Computed values

Task: estimate the HSE06 hybrid DFT result for an unsaturated bond on a Ge atom bonded to three other Ge atoms, close to the interface of GeO2 on Ge(001) (0.9 Å into the Ge from interface 1, total charge +1, reaction: Ge-H + H on an anion → bare Ge + H2) (remark: one path at one site in one model; not checked against measurements).
Answer: energy of the initial state with respect to a lone neutral dangling bond, a free H2 molecule and a hole at the Ge VBM -0.91 eV and EFS relative to isolated DB⁰ + H2(g) + h⁺ at the Ge VBM 0.45 eV

Task: estimate the HSE06 hybrid DFT result for Pt adatom defect on a suspended 1T-HfS2 monolayer (remark: not checked against measurements).
Answer: binding energy of the free neutral atom to the sheet (positive if bound) 3.86 eV